- bilayer-stepped 4H-SiC(0001), otherwise H-saturated, reaction SiF4(g) → SiF3* + F* (dissociative adsorption; SiF3 goes to the C atom and F to the Si atom) at an atom of a step's edge and the lower terrace's nearest (bare C and bare Si), 2.62 nm² supercell: r2SCAN+rVV10 Si-C bond length of the newly formed bond in the product 1.87 Å, F-Si bond length of the newly formed bond in the product 1.61 Å
- Si(100)-(2×1), with one F on each dimer atom, etch step (*Si)2(*SiF)SiF + CF3(g) → (*Si)(*SiF)SiF(CF3) + *Si• (CF3• breaking the Si-Si back bond), 1.18 nm² cell: r2SCAN+rVV10 length of the newly formed Si–C bond in the product 1.96 Å